bare Ir(111), Ir atom (bonded to 6 C, and to 3 Ir of the surface) of intact adsorbed (1,3-cyclohexadiene)(methylcyclopentadienyl)iridium, coverage 0.98 per nm² by PBEsol ΔSCF on r²SCAN+rVV10 geometries (remark: its lab check passed, but had no case like this; partly dissociated, with a bond stretched by over 18%; less sure for a transition metal in a compound) -> binding energy E_b of the iridium 4f7/2 level with respect to the Fermi energy after calibration to one experimental line 61.15 eV, Ir 4f7/2 CLS relative to the substrate component 0.35 eV